Computed values

Neutral antisite ruthenium on the zirconium sublattice (Ru_Zr) in tetragonal ZrNbRu2 (space group #123) (32-atom host supercell) was studied in r2SCAN meta-GGA, where its mean radial displacement of the defect's first coordination shell (positive outward) equals 0.155 angstrom and its greatest distance moved by any host atom equals 0.292 angstrom.
Within r2SCAN meta-GGA, a neutral indium vacancy (V_In) (next to 3 As and 1 Sb) in orthorhombic In3GaAs3Sb (space group #25) (32-atom host supercell) is found to have a mean radial displacement of the defect's first coordination shell (positive outward) of -0.646 angstrom and a greatest distance moved by any host atom of 2.346 angstrom.
Within r2SCAN meta-GGA, a neutral yttrium vacancy (V_Y) (site 2 of 3) in trigonal La2Y3LuO9 (space group #156) (45-atom host supercell) is found to have a mean radial displacement of the defect's first coordination shell (positive outward) of 0.285 angstrom and a greatest distance moved by any host atom of 0.872 angstrom.
Within r2SCAN meta-GGA, a neutral indium vacancy (V_In) (site 2 of 3) in monoclinic ScIn6GaN8 (space group #12) (32-atom host supercell) is found to have a mean radial displacement of the defect's first coordination shell (positive outward) of 0.128 angstrom and a greatest distance moved by any host atom of 0.237 angstrom.
A neutral radium vacancy (V_Ra) in cubic Ra2Sn (space group #225) (24-atom host supercell) was studied in r2SCAN meta-GGA, where its mean radial displacement of the defect's first coordination shell (positive outward) equals 0.128 angstrom and its greatest distance moved by any host atom equals 0.282 angstrom.
A neutral Sc vacancy in RbScTe2 (space group P63/mmc) (32-atom cell) was studied in r2SCAN meta-GGA, where its mean radial displacement of the defect's first coordination shell (positive outward) equals 0.075 angstrom and its greatest distance moved by any host atom equals 0.120 angstrom.
A neutral Cr vacancy in CrPd5P (space group P4/mmm) (28-atom cell) was studied in DFT (PBEsol), where its mean radial displacement of the defect's first coordination shell (positive outward) equals 0.002 angstrom and its greatest distance moved by any host atom equals 0.008 angstrom.
A neutral Al vacancy in Ti2MoAlC2 (space group P63mc) (48-atom cell) was studied in r2SCAN meta-GGA, where its mean radial displacement of the defect's first coordination shell (positive outward) equals -0.005 angstrom and its greatest distance moved by any host atom equals 0.050 angstrom.
Within r2SCAN meta-GGA, a neutral platinum vacancy (V_Pt) (next to 4 Au and 8 Pt) in orthorhombic Pt3Au (space group #47) (32-atom host supercell) is found to have a mean radial displacement of the defect's first coordination shell (positive outward) of -0.054 angstrom and a greatest distance moved by any host atom of 0.102 angstrom.
Neutral antisite selenium on the sulfur sublattice (Se_S) (next to 3 Ge) in trigonal SnGeS2Se2 (space group #156) (24-atom host supercell) was studied in r2SCAN+D3(BJ), where its mean radial displacement of the defect's first coordination shell (positive outward) equals 0.025 angstrom and its greatest distance moved by any host atom equals 0.032 angstrom.
A neutral niobium vacancy (V_Nb) (next to 8 Nb) in cubic Ta7Nb9 (space group #221) (32-atom host supercell) was studied in r2SCAN meta-GGA, where its mean radial displacement of the defect's first coordination shell (positive outward) equals -0.167 angstrom and its greatest distance moved by any host atom equals 0.167 angstrom.
Within r2SCAN+D3(BJ), a neutral tellurium vacancy (V_Te) (site 1 of 3) in triclinic Sb2SSeTe (space group #1) (30-atom host supercell) is found to have a mean radial displacement of the defect's first coordination shell (positive outward) of -0.205 angstrom and a greatest distance moved by any host atom of 0.565 angstrom.
Neutral antisite niobium on the hafnium sublattice (Nb_Hf) (site 2 of 2) in hexagonal Hf3ZrNb2N6 (space group #187) (48-atom host supercell) was studied in r2SCAN meta-GGA, where its mean radial displacement of the defect's first coordination shell (positive outward) equals -0.007 angstrom and its greatest distance moved by any host atom equals 0.008 angstrom.
Neutral antisite rhodium on the gallium sublattice (Rh_Ga) in hexagonal RhZn2Ga (space group #194) (32-atom host supercell) was studied in r2SCAN meta-GGA, where its mean radial displacement of the defect's first coordination shell (positive outward) equals -0.147 angstrom and its greatest distance moved by any host atom equals 0.561 angstrom.
A neutral Ca vacancy (14-fold site) in Ca3Au4Sn (space group R-3m) (32-atom cell) was studied in r2SCAN meta-GGA, where its mean radial displacement of the defect's first coordination shell (positive outward) equals -0.109 angstrom and its greatest distance moved by any host atom equals 0.596 angstrom.
Within r2SCAN meta-GGA, a neutral P-on-Sb antisite (site 1 of 2) in In3Ga2P2Sb3 (space group C2) (30-atom cell) is found to have a mean radial displacement of the defect's first coordination shell (positive outward) of -0.201 angstrom and a greatest distance moved by any host atom of 0.219 angstrom.